Calculated properties

[MACE-MPA-0 (machine-learned potential)] Al1 B1 N1 P1 (Pmc2_1): bulk modulus = 110 GPa
[MACE-MPA-0 (machine-learned potential)] C5 Ge2 Nb3 Si4 (Cm): bulk modulus = 126 GPa